Computed values

Within r2SCAN+U, CuCo<sub>2</sub>(PO<sub>4</sub>)<sub>2</sub> (P-1) is found to have a mean Bader atomic volume of copper of 11.1 Å^3, a mean Bader atomic volume of cobalt of 10.2 Å^3, a mean Bader atomic volume of phosphorus of 2.7 Å^3 and a mean Bader atomic volume of oxygen of 13.5 Å^3.
MgV<sub>2</sub>Rh<sub>9</sub> (P4/mmm) was studied in r²SCAN, where its L* equals 90, its CIELAB a* equals -1, its b* coordinate in CIELAB colour space equals 1 and its C*<sub>ab</sub> equals 2.
C<sub>11</sub>H<sub>9</sub>BrN<sub>4</sub>S (Pc) was studied in r2SCAN+SOC, where its hole-band spin splitting equals 1 meV and its conduction-electron spin splitting equals 0.00 meV.
Ca<sub>2</sub>Rh<sub>5</sub>AlSi<sub>2</sub> (P4/mbm) was studied in r²SCAN, where its per-atom electron population of the occupied Rh(4d) states equals 8.6, its DOS-weighted average of E − E<sub>F</sub> over occupied Rh 4d states equals -2.80 eV, its per-atom electron population of the occupied Al(3p) states equals 2.2, its DOS-weighted average of E − E<sub>F</sub> over occupied Al 3p states equals -3.15 eV, its per-atom electron population of the occupied Si(3p) states equals 2.8 and its DOS-weighted average of E − E<sub>F</sub> over occupied Si 3p states equals -4.35 eV.